Computed values

r²SCAN+U gives PbV2(P2O7)2 [P-1, No. 2] an enthalpy of formation of -2.48 eV/atom. r²SCAN+rVV10 predicts that CsKEu2Bi2 [P4mm, No. 99] has an enthalpy of formation of -0.82 eV/atom. DFT (r2SCAN) gives CuSeF [Pmn21, No. 31] an enthalpy of formation of -0.84 eV/atom. r²SCAN+U predicts that Cu5Mn2(PO4)4(OH)2 [P-1, No. 2] has an enthalpy of formation of -1.84 eV/atom.